Simulation summary

compound; symmetry; functional; average volume per atom [Å³/atom]
PdMgLiGe; No. 216; r²SCAN; 14.9
Na2CoAlO4; P2/m; r2SCAN+rVV10; 9.2